* CuIrI$_6$ (space group No. 12): rev-vdW-DF2 formation energy -0.39 eV/atom
* TiSiC$_2$ (space group No. 160): PET-OMat-S (machine-learned potential) formation energy -0.07 eV/atom
* FeCuSn (space group No. 63): hybrid DFT (HSE06) formation energy 0.08 eV/atom
* Au$_5$Li$_4$ (space group No. 139): OFR2 (remark: doubtful: it includes the strain energy of another functional's geometry) formation energy -0.40 eV/atom
* Nb2AuAl3 (space group R-3m): DFT (r2SCAN) formation energy -0.51 eV/atom
* Y$_2$MnNi$_4$As$_3$ (space group No. 115): DFT (PBEsol) formation energy -0.75 eV/atom
* Ge5Si4C3 (space group Pm): DFT (PBEsol) formation energy 0.40 eV/atom
* V$_2$RhNi (space group No. 123): SCAN+rVV10 (remark: doubtful: it includes the strain energy of another functional's geometry) formation energy -0.29 eV/atom
* HfPdSi (space group No. 62): DFT (r2SCAN) formation energy -0.99 eV/atom
* MgAg$_2$SnS$_4$ (space group No. 23): DFT (PBEsol) formation energy -0.50 eV/atom
* LaRhP (space group No. 194): DFT (r2SCAN) formation energy -1.38 eV/atom
* AgAuS (space group No. 46): vdW-DF-cx formation energy 0.05 eV/atom
* TaMoCo$_3$Al$_3$ (space group No. 25): DFT (r2SCAN) formation energy -0.18 eV/atom
* VCrO2 (space group R-3m): DFT (PBEsol) (remark: not the ground state) formation energy -1.60 eV/atom
* Mg6S2SeTe3 (space group P3m1): DFT (PBEsol) formation energy -1.04 eV/atom
* MgSc$_3$O (space group No. 63): DFT (r2SCAN) formation energy -1.30 eV/atom